Simulation summary

When Ba₅SrO₂(CO₄)₂ (space group #4) is calculated with GW (G0W0@r²SCAN), the calculated band gap is 5.98 eV.
We ran HSE on CsPb₂CoO₆ (space group #162) and found that its calculated band gap is 2.59 eV.